compound & space group & case & functional & substitutional energy [eV] \\
\hline
La2 Ni1 Pt3 Si4 & C222 & Ge dopant on a Si site (site 2 of 3), 1 out of 12 & r2SCAN meta-GGA & 0.4 \\
rock-salt GaTe & Fm-3m & Ge substituting for Ga, 1 in 27 & r2SCAN meta-GGA & 0.5 \\